Calculated properties

ZrO2:La,Ga (P21/c monoclinic), La on 6.25% and Ga on 6.25% of cation sites, compensating vacancies on 3.12% of O sites (zero external stress, random alloy modelled by one Zr28La2Ga2O62 SQS) was studied in r2SCAN+rVV10 (remark: not checked against measurements; the polar phase is strongly distorted), where its energy relative to the polar Pca21 phase equals -10.7 meV per formula unit.

Within DFT (PBEsol), In-doped antipolar orthorhombic Pbca ZrO2 with 12.5% In on the cation sites and 3.12% charge-compensating O vacancies on the O sites (zero external stress, random alloy modelled by one Zr28In4O62 SQS) (remark: not checked against measurements) is found to have an energy relative to the polar Pca21 phase of -3.7 meV per formula unit.

Within r2SCAN+rVV10, antipolar orthorhombic (Pbca) HfO2 with Se on 6.25% of the anion sites (Hf32O60Se4 cell at its equilibrium lattice parameters) (remark: not checked against measurements) is found to have an energy relative to the polar Pca21 phase of -19.4 meV per formula unit.

Hf0.5Zr0.5O2 in the tetragonal P42/nmc structure with Y replacing 18.8% of the cations, charge-balanced by vacancies on 4.69% of the O sites (zero external stress, random alloy modelled by one Hf13Zr13Y6O61 SQS) was studied in DFT-LDA (remark: the same calculation in r2SCAN+rVV10 missed its lab check; the polar phase is strongly distorted; a more distorted form of the stress-free polar phase is lower; the tetragonal cell is distorted, and is tetragonal only on average; nearer to cubic than to tetragonal), where its energy relative to the polar Pca21 phase equals -86.2 meV per formula unit.

Y-substituted m-phase ZrO2 (P21/c) with an Y cation fraction of 18.8% and a compensating O-vacancy fraction of 4.69% (zero external stress, random alloy modelled by one Zr26Y6O61 SQS) was studied in r2SCAN+rVV10 (remark: not checked against measurements; the polar phase is strongly distorted; a more distorted form of the stress-free polar phase is lower), where its energy relative to the polar Pca21 phase equals -7.1 meV per formula unit.

Within HSE06 on r2SCAN+rVV10 geometries, cerium-doped Hf0.5Zr0.5O2, antipolar orthorhombic phase (Pbca), dopant concentration 6.25% of cation sites (zero external stress, random alloy modelled by one Hf15Zr15Ce2O64 SQS) (remark: not checked against measurements) is found to have an energy relative to the polar Pca21 phase of -6.5 meV per formula unit.

tungsten-doped tetragonal Hf0.5Zr0.5O2 (P42/nmc), 6.25% of cation sites occupied by W, with compensating vacancies on 3.12% of cation sites (zero external stress, random alloy modelled by one Zr15Hf14W2O64 SQS) was studied in DFT (PBEsol) (remark: the same calculation in r2SCAN+rVV10 missed its lab check; the tetragonal cell is distorted, and is tetragonal only on average), where its energy relative to the polar Pca21 phase equals 16.2 meV per formula unit.

Within DFT-LDA, the tetragonal P42/nmc phase of HfO2 in which zirconium replaces 25% of the cations and fills consecutive cation planes normal to the polar phase's a axis one at a time (Hf24Zr8O64 cell at its equilibrium lattice parameters) (remark: the same calculation in r2SCAN+rVV10 missed its lab check) is found to have an energy relative to the polar Pca21 phase of 54.1 meV per formula unit.

antipolar orthorhombic (Pbca) ZrO2 with Ti on 12.5% of the cation sites (stress-free, one quasi-random Zr28Ti4O64 cell) was studied in DFT (PBEsol) (remark: not checked against measurements), where its energy relative to the polar Pca21 phase equals -5.8 meV per formula unit.

non-polar orthorhombic (Pbcn) HfO2 with Al on 6.25% of the cation sites, Ce on 3.12% of the cation sites and compensating vacancies on 1.56% of the O sites (stress-free, one quasi-random Hf29Al2CeO63 cell) was studied in r2SCAN+rVV10 (remark: not checked against measurements), where its energy relative to the polar Pca21 phase equals 55.7 meV per formula unit.

antipolar orthorhombic (Pbca) HfO2 with Bi on 6.25% of the cation sites and compensating vacancies on 1.56% of the O sites (stress-free, one quasi-random Hf30Bi2O63 cell) was studied in r2SCAN+rVV10 (remark: not checked against measurements), where its energy relative to the polar Pca21 phase equals -12.7 meV per formula unit.

Within r2SCAN+rVV10, tetragonal (P42/nmc) ZrO2 with Gd on 6.25% of the cation sites and Nb on 6.25% of the cation sites (stress-free, one quasi-random Zr28Gd2Nb2O64 cell) (remark: this method missed its lab check) is found to have an energy relative to the polar Pca21 phase of 7.5 meV per formula unit.